DFT results

[LAK] B5N4P (space group Imm2) (remark: doubtful: it includes the strain energy of another functional's geometry): formation energy per atom = -0.75 eV atom⁻¹
[rVV10] HfVS2Se2 (space group Pm), 2D sheet, 1 monolayer: formation energy per atom = -1.00 eV atom⁻¹
[optPBE-vdW] Ag2ClI (space group I-42d): formation energy per atom = -0.52 eV atom⁻¹
[DFT (PBEsol)] Ti9InGa2N3 (space group P-3m1): formation energy per atom = -1.06 eV atom⁻¹
[DFT (r2SCAN)] Y5Mo2S12 (space group C2/m): formation energy per atom = -1.76 eV atom⁻¹
[MACE-MPA-0 (machine-learned potential)] Hf3ZrTi4Al6 (space group Imm2): formation energy per atom = -0.33 eV atom⁻¹
[hybrid DFT (HSE06)] V4SnC2Se (space group P-6m2) (remark: doubtful: it includes the strain energy of another functional's geometry): formation energy per atom = -0.55 eV atom⁻¹
[hybrid DFT (HSE06)] PdNi4Cu4 (space group I4/mmm) (remark: doubtful: it includes the strain energy of another functional's geometry): formation energy per atom = 0.01 eV atom⁻¹
[DFT (PBEsol)] tetragonal Fe2B (space group I4/mcm): formation energy per atom = -0.36 eV atom⁻¹; vs experiment: formation enthalpy = -71.2 kJ/mol (tetragonal)
[DFT (LDA)] HfTiCrIr (space group I4/mmm) (remark: doubtful: it includes the strain energy of another functional's geometry): formation energy per atom = -0.46 eV atom⁻¹
[DFT (r2SCAN)] YAuSi (space group P-62m): formation energy per atom = -0.86 eV atom⁻¹
[r²SCAN+SOC] Sc2TeS (space group P6_3/mmc) (remark: doubtful: it includes the strain energy of another functional's geometry): formation energy per atom = -1.78 eV atom⁻¹
[rev-vdW-DF2] Ba2AuIn4Ge3 (space group P-4m2): formation energy per atom = -0.39 eV atom⁻¹
[DFT (LDA)] HfZrNb2Si2 (space group I4mm) (remark: doubtful: it includes the strain energy of another functional's geometry): formation energy per atom = -0.76 eV atom⁻¹
[DFT (r2SCAN)] La3O8 (space group P-31m): formation energy per atom = -1.55 eV atom⁻¹
[DFT (r2SCAN)] Rh5AgIn4 (space group P4/mmm): formation energy per atom = -0.37 eV atom⁻¹
[DFT (r2SCAN)] La4As2TeS (space group Imma): formation energy per atom = -2.01 eV atom⁻¹
[DFT (r2SCAN)] Nb2BAs (space group P6_3/mmc): formation energy per atom = -0.80 eV atom⁻¹
[DFT (PBEsol)] SrCaPd2O6 (space group Amm2): formation energy per atom = -1.54 eV atom⁻¹
[hybrid DFT (HSE06)] monoclinic Ba2BiSbO6: formation energy per atom = -2.04 eV atom⁻¹
[DFT (r2SCAN)] TaMo3 (space group P4/nmm): formation energy per atom = -0.14 eV atom⁻¹
[PET-OMat-S (machine-learned potential)] Ni8InAu3Zn4 (space group Immm): formation energy per atom = -0.12 eV atom⁻¹
[MACE-MPA-0+D3(BJ) (machine-learned potential)] HfSnPtSe6 (space group Cm), 2D sheet, 1 monolayer: formation energy per atom = -0.57 eV atom⁻¹
[DFT (LDA)] In3GaSb2As2 (space group Amm2): formation energy per atom = -0.09 eV atom⁻¹